{"formula": "ZnMg5O6", "sg": "C2/m, no. 12", "case": "ε_biax = -2% in the (001) plane", "xc": "DFT (PBE)", "first-shell Zn bond distance (max.) [angstrom]": 2.154, "strain perpendicular to the (001) plane [%]": 1.005}
{"formula": "Cr3Zr4N7", "sg": "C2/m, no. 12", "xc": "DFT (LDA)", "net magnetization [μ_B/atom]": 0.5}
{"formula": "RuNi2Co", "sg": "P3m1, no. 156", "xc": "DFT (LDA)", "remark": "doubtful: it includes the strain energy of another functional's geometry", "enthalpy of formation [eV/atom]": 0.1}
{"formula": "CuNi6Co", "sg": "P4/mmm, no. 123", "case": "uniaxial [001] strain of -1.6%", "xc": "DFT (PBEsol)", "volume per atom [Å^3/atom]": 10}
{"formula": "Ge4C", "sg": "I-4m2", "xc": "revTPSS", "enthalpy of formation [eV/atom]": 0.4}
{"formula": "Sn2Cu3Ni2Co", "sg": "Pm, no. 6", "case": "uniaxial [100] strain of -1.5%", "xc": "DFT (PBEsol)", "volume per atom [Å^3/atom]": 13}
{"formula": "gamma-Si3N4", "case": "P = 16 GPa", "xc": "DFT (PBE)", "remark": "doubtful", "direction-averaged hole mass mh (harmonic mean) [m_0]": 0.768}
{"formula": "SnGeSeTe", "sg": "P4mm", "xc": "hybrid DFT (HSE06)", "remark": "doubtful: the step to a band edge, which was taken from another method's bands, may not hold here", "calculated band gap [eV]": 0.3}